DFT results

r²SCAN+rVV10 run on P4/mmm TaRu(101) on Pm-3m BaZrO3(100) finished: shortest distance across = 2.06 Å, interface dipole = 2.09 eV
r²SCAN+rVV10 run on β-DyH2(111)/hexagonal AlN(10-10) finished: shortest distance across = 1.66 Å, interface dipole = 0.03 eV
r²SCAN+rVV10 run on B2 YbIn(111)/corundum-type Mg4Nb2O9(0001) finished: shortest distance across = 2.40 Å, interface dipole = 0.93 eV
r²SCAN+rVV10 run on Fm-3m Ag(110) on P21/m TiS3(001) finished: shortest distance across = 2.57 Å, interface dipole = -0.76 eV
r²SCAN+rVV10 run on inverse perovskite Ti3AlN(100)/monoclinic As2Se3(010) finished: shortest distance across = 2.55 Å, interface dipole = -1.23 eV
r²SCAN+rVV10 run on hexagonal PtSb(10-10)/rhombohedral AlF3(11-20) finished: shortest distance across = 3.02 Å, interface dipole = -1.45 eV
r²SCAN+rVV10 run on A15 Nb3Te(110)/bixbyite Dy2O3(110) finished: shortest distance across = 1.97 Å, interface dipole = 1.81 eV
r²SCAN+rVV10 run on Pnma HfSi(001) on P-3m1 CaCd2As2(0001) finished: shortest distance across = 2.57 Å, interface dipole = -0.02 eV